First-principles data

DFT (LDA) gives Fe4PbSi3 (space group R3) (on the lattice of Fe4GeSi3) a mean density of states in a window of roughly ±0.2 eV centred on EF of 0.958 states/eV per atom.